HSE06 gives oxygen replacing arsenic in ZnAlAsS (space group No. 160) a (-1/+1) CTL above the VBM of 1.72 eV and a (-1/+1) CTL below the CBM of 0.55 eV.
r²SCAN with HSE06 band edges predicts that lithium replacing magnesium in norsethite barium magnesium carbonate (space group No. 167) (remark: further charges may be stable) has a (-1/0) CTL above the VBM of 1.31 eV and a (-1/0) CTL below the CBM of 4.96 eV.